According to DFT (LDA), V11Mo (Immm) (+1.5% uniaxial strain along [010]) has a density of states within about 0.4 eV of the Fermi level of 1.540 states/eV per atom.

At the MVS level, Co6NiGe4 (P3m1) shows a density of states within about 0.4 eV of the Fermi level of 1.022 states/eV per atom, a spin polarisation near the Fermi level of -60.23 % and a largest spin moment on one atom of 1.684 μB.

According to DFT (PBEsol), Hf4CN3 (C2/c) has a density of states within about 0.4 eV of the Fermi level of 0.263 states/eV per atom.

According to WC, Sc3Ni2Cu (P-3m1) has a density of states within about 0.4 eV of the Fermi level of 0.728 states/eV per atom.

At the DFT (r2SCAN) level, In5GaP2As4 (P4mm) (at 4.5 GPa) shows a density of states within about 0.4 eV of the Fermi level of 0.431 states/eV per atom.

At the optB88-vdW level, In2Sb2B3N7 (Imm2) shows a density of states within about 0.4 eV of the Fermi level of 0.144 states/eV per atom.

At the DFT (PBEsol) level, NbMn8Ru3 (P3m1) shows a density of states within about 0.4 eV of the Fermi level of 1.140 states/eV per atom.

At the DFT (r2SCAN) level, CrWRh10 (Cm) shows a density of states within about 0.4 eV of the Fermi level of 1.055 states/eV per atom.

At the rMS-RPBEl level, AsTe (C2/c) (at 3 GPa) shows a density of states within about 0.4 eV of the Fermi level of 0.262 states/eV per atom.

At the rVV10 level, Ta2Re2S3Te5 (P3m1) shows a density of states within about 0.4 eV of the Fermi level of 0.763 states/eV per atom.

According to DFT (r2SCAN), YAsSb (P4/nmm) has a density of states within about 0.4 eV of the Fermi level of 0.619 states/eV per atom and a highest zone-centre vibration of the computed cell of 165.3 cm⁻¹.

At the mBEEF level, silver aluminium diselenide (AgAlSe2) (Amm2) shows a density of states within about 0.4 eV of the Fermi level of 0.131 states/eV per atom.

At the hybrid DFT (HSE06) level, Ti3P (I-4) shows a density of states within about 0.4 eV of the Fermi level of 0.493 states/eV per atom.

According to DFT (PBEsol), CrPtPdNi (P2/m) (-0.8% biaxial strain in the (010) plane) has a density of states within about 0.4 eV of the Fermi level of 1.223 states/eV per atom, a largest spin moment on one atom of 2.794 μB, an energy relative to the unstrained cell of 2.082 meV/atom and a mean in-plane stress, positive in tension of -3.071 GPa.

According to revTPSS, NbGeC2 (P3m1) (+2% biaxial strain in the (0001) plane) has a density of states within about 0.4 eV of the Fermi level of 0.317 states/eV per atom.

According to DFT (PBEsol), Ag4Cu2Sn2SOTe6 (Cm) has a density of states within about 0.4 eV of the Fermi level of 0.394 states/eV per atom.

At the DFT (LDA) level, ScPd2Ni (P4/mmm) (spins ferromagnetic) shows a density of states within about 0.4 eV of the Fermi level of 0.968 states/eV per atom and a largest spin moment on one atom of 0.001 μB.

At the WC level, LiCu2F4 (Fd-3m) (on the lattice of LiAg2F4) shows a density of states within about 0.4 eV of the Fermi level of 0.787 states/eV per atom, a spin polarisation near the Fermi level of -88.56 % and a largest spin moment on one atom of 0.426 μB.

According to DFT (PBEsol), copper diarsenate (Cu2As2O7) (C2/m) (+0.8% uniaxial strain along [001]) has a density of states within about 0.4 eV of the Fermi level of 0.236 states/eV per atom, a spin polarisation near the Fermi level of 2.34 %, a largest spin moment on one atom of 0.556 μB, an energy relative to the unstrained cell of 0.086 meV/atom and a uniaxial stress, positive in tension of 0.495 GPa.

At the r2SCAN+rVV10 level, TiSn3S7Te (P3m1) shows a density of states within about 0.4 eV of the Fermi level of 0.267 states/eV per atom.

At the DFT (r2SCAN) level, Zr4NiPt3Ge4 (Pm) (remark: doubtful: the average over energy may be far from the value at the Fermi level itself, and can even change the other way) shows a density of states within about 0.4 eV of the Fermi level of 0.288 states/eV per atom.

At the rMS-RPBEl level, TiN (I4/mmm) shows a density of states within about 0.4 eV of the Fermi level of 0.405 states/eV per atom.

At the v2-sregTM level, Y2Hf3NbRh6 (I4mm) shows a density of states within about 0.4 eV of the Fermi level of 0.804 states/eV per atom.

According to vdW-DF3-opt1, Sc9Al3SO2 (P-3m1) has a density of states within about 0.4 eV of the Fermi level of 0.689 states/eV per atom.